1. orthorhombic AgAl₃Ca₃Mg₂Tl₆ (F222): SOGGA11 (remark: doubtful: it includes the strain energy of another functional's geometry) mixing enthalpy with respect to I4̄m2 CaMgTl₂Al and I4̄m2 CaAgTl₂Al -2.377 meV/atom